compound	space group	case	theory	remark	DOS near EF (about ±0.4 eV) [states/eV per atom]
Sn2GeSi	P3m1	Sb substituting for Si (next to 4 Sn), 1 in 8	LAK	-	0.170
hexagonal TaNbCo₃Cu₃	P6̄m2	-	PBEsol	-	0.759
B2 MgSc	Pm-3m	Pb substituting for Mg, 1 in 16	r²SCAN	-	0.954
monoclinic TiMoSi₄	P2/c	-	PBEsol	-	0.400
orthorhombic Pd₃Mg₃Sn₂	Pmm2	aluminum on the tin site (Al(Sn)) (site 2 of 2), 12.5% Al doping	PBE	-	0.305
cubic GaTa₄Se₈	F4̄3m	neutral selenium vacancy (V(Se)) (4-fold site), supercell size: 26 atoms	r²SCAN	doubtful	0.311
cubic LuAu₂In	Fm3̄m	-	r²SCAN	-	0.354
V2AlC MAX phase	P63/mmc	-	WC	-	0.560
orthorhombic Nb₂WMoS₈	Pmm2	-	r²SCAN+rVV10	doubtful	0.416
Zr₂CSn MAX phase	-	neutral tin vacancy (V(Sn)), supercell size: 32 atoms	PBE	-	0.457
monoclinic Ta₂Nb₁₃C₆N₉	Cm	long dopant–dopant distance	r²SCAN+SOC	-	0.430
tetragonal TiNbC₂	P4/mmm	-	rev-vdW-DF2	-	0.302